crystal & symmetry & system & method & remark & surface energy γ [J/m²] \\
\hline
(112̄0) CdCaF₄ surface & R3̄m & film 5.7 angstroms in thickness & PET-MAD-S 1.6 (machine-learned potential) & - & 0.77 \\
(0001) SnMn₃ surface & P6₃/mmc & film 6.5 angstroms in thickness & DFT-PBE & - & 1.55 \\
(112̄0) ZnCdSSe surface & P3m1 & film 6.2 angstroms in thickness & PW91 & doubtful: it includes the strain energy of another functional's geometry & 0.39 \\
WPt3 & I4/mmm & (100) surface, 7.8 Å film & DFT-PBE & - & 2.21 \\